First-principles data

Q: What does HSE06 hybrid DFT give for Sr2Ag2ZrSe2S3 (C2/m)?
A: The V/N is 24 Å3/atom.

Q: What does DFT (PBEsol) give for a substitutional thallium impurity at the mercury site in AgHg2GaTe4 (I-42m) (substituted fraction x = 1/8)?
A: The substitution energy E_sub is 0.5 eV.

Q: What does DFT (PBEsol) give for a neutral S vacancy (site 1 of 4) in Cd8S4SeTe3 (P1) (32-atom cell)?
A: The average outward displacement of the defect's nearest neighbors is -0.163 Å and the maximum host-atom displacement Δr_max is 0.881 Å.

Task: estimate the HSE06 hybrid DFT result for Mn substituting for Sc in Sc2Ru3Ni (R-3m) (1 in 8).
Answer: substitution energy E_sub 1.4 eV

Q: What does PET-OMat-S (machine-learned potential) give for a substitutional antimony impurity at the niobium site (site 1 of 2) in Nb3CN2 (R32) (substituted fraction x = 1/24)?
A: The substitution energy E_sub is 5.6 eV.

Task: estimate the HSE03 result for a substitutional tin impurity at the indium site in Ag5ZnIn (P4/mmm) (substituted fraction x = 1/4).
Answer: N(E) within ~0.4 eV of EF 0.311 states/eV per atom

Q: What does DFT (PBEsol) give for P substituting for Pt in PtTe2 (P-3m1) (1 in 9) (remark: doubtful)?
A: The N(E) within ~0.4 eV of EF is 0.392 states/eV per atom.

Task: estimate the r2SCAN meta-GGA result for a substitutional tin impurity at the silicon site in HfNi2Si2 (I4/mmm) (substituted fraction x = 1/10).
Answer: N(E) within ~0.4 eV of EF 0.524 states/eV per atom

Q: What does SevenNet-0 (machine-learned potential) give for Ga6PAs5 (Cm)?
A: The formation energy from the elements is -0.4 eV/atom.

Q: What does HSE06 hybrid DFT give for an IrIn3(100) slab (Pnma) (d_slab = 7.5 Å) (remark: doubtful: it includes the strain energy of another functional's geometry)?
A: The surface formation energy is 1.1 J m-2.

Task: estimate the SOGGA result for a substitutional boron impurity at the carbon site (site 1 of 2) in Ti6C3N2 (C2/m) (substituted fraction x = 1/9).
Answer: N(E) within ~0.4 eV of EF 0.349 states/eV per atom

Q: What does SOGGA give for a neutral vacancy on the yttrium sublattice in BaYF5 (P4/mmm) (28 atoms/cell)?
A: The total magnetic moment per cell is 3 μB and the highest spin moment of any atom is 0.292 μB.

Task: estimate the HSE06 hybrid DFT result for a substitutional copper impurity at the manganese site (site 2 of 4) in Nb3WMn8 (P3m1) (substituted fraction x = 1/24) (remark: doubtful: the cells may differ in a second way, such as a distortion that only some of them made, so their differences needn't come from the stated change).
Answer: substitution energy E_sub -1.8 eV

Q: What does r²SCAN-L give for HfTaS2Se2 (P3m1)?
A: The N(E) within ~0.4 eV of EF is 0.352 states/eV per atom.

Q: What does HSE06 hybrid DFT give for the neutral vacancy in fcc zirconium (27-atom supercell, referenced to the pure elements) (remark: doubtful: it includes the strain energy of another functional's geometry)?
A: The E_f is 2.1 eV.
Experiment gives Zr (β (bcc), Im-3m) a vacancy formation energy of 1.75 eV.

Task: estimate the DFT-LDA result for an YPt2Al(10-10) slab (P6_3/mmc) (d_slab = 7.5 Å).
Answer: work function 3.7 eV

Task: estimate the vdW-DF2 result for a neutral Pt vacancy (next to 6 Al, 2 Pt, 2 Ta and 2 Ti) in TiTaPt2Al4 (Pmm2) (32-atom cell, from the pure elements) (remark: doubtful: it includes the strain energy of another functional's geometry).
Answer: E_f 1.8 eV

Task: estimate the HSE06 hybrid DFT result for a (001) film of Pd2Au5Ag2 (about 8 Å thick, orientation given in the ordered crystal's axes, with mercury in place of the outermost gold).
Answer: computed electronic band gap 0.0 eV

Q: What does HSE06 hybrid DFT give for Ti substituting for Si in Zn2SiO4 (I-42d) (1 in 4) (remark: doubtful: it includes the strain energy of another functional's geometry)?
A: The substitution energy E_sub is -0.4 eV.

Q: What does DFT (PBEsol) give for Mo substituting for Si in SrSiO3 (Pm-3m) (1 in 8)?
A: The total magnetic moment per cell is 2 μB.

Task: estimate the mTASK result for SrScAgTe3 (Cmcm).
Answer: median optical excitation energy 4.984 eV

Task: estimate the HISS result for the (110) surface of Li2O (P42/mnm) (12.1 Å film).
Answer: computed electronic band gap 3.8 eV
When bulk Li2O (Fm-3m) is measured, the band gap is 8.0 eV (single crystal).

Task: estimate the r2SCAN meta-GGA result for a neutral native gallium interstitial in TiMnGaC (P6_3mc) (32 atoms/cell) (remark: doubtful).
Answer: total magnetic moment per cell 20.96 μB

Task: estimate the DFT (PBEsol) result for a substitutional antimony impurity at the tin site (4-fold site) in MgIr2Sn2 (P2/c) (substituted fraction x = 1/12).
Answer: N(E) within ~0.4 eV of EF 0.417 states/eV per atom

Q: What does r2SCAN meta-GGA give for Se substituting for C (5-fold site) in rhombohedral Al4C3 (R-3m) (1 in 27)?
A: The substitution energy E_sub is 3.4 eV.

Q: What does r2SCAN meta-GGA give for a neutral vacancy on the phosphorus sublattice (site 3 of 8) in ordered In0.5Ga0.25Al0.25P (Pm) (32-atom supercell, referenced to the pure elements)?
A: The E_f is 4.0 eV.

Task: estimate the optPBE-vdW result for SrCu2O3 (Pmmn).
Answer: N(E) within ~0.4 eV of EF 0.304 states/eV per atom

Q: What does HSE06 hybrid DFT give for Rb3NaAu2BiSb (Pm)?
A: The computed electronic band gap is 1.2 eV.

Q: What does MACE-MPA-0 (machine-learned potential) give for IrB2 (iridium diboride) (Pmmn) (remark: doubtful: it relaxed to a cell whose proportions differ from the given one's by over 8%)?
A: The frequency of the lowest Γ-point optical mode (negative values denote imaginary frequencies) is 114.5 cm⁻¹.

Q: What does r2SCAN meta-GGA give for a substitutional lead impurity at the zirconium site (site 2 of 2) in SrHfZr2N4 (R3m) (substituted fraction x = 1/8) (remark: doubtful)?
A: The N(E) within ~0.4 eV of EF is 0.225 states/eV per atom.

Task: estimate the mBEEF result for a substitutional magnesium impurity at the scandium site in SrScSb (P4/nmm) (substituted fraction x = 1/8).
Answer: N(E) within ~0.4 eV of EF 0.919 states/eV per atom

Task: estimate the WC result for a substitutional chlorine impurity at the oxygen site (site 1 of 2) in LiBC2O4F2 (Cmcm) (substituted fraction x = 1/16).
Answer: total magnetic moment per cell 1 μB and highest spin moment of any atom 0.405 μB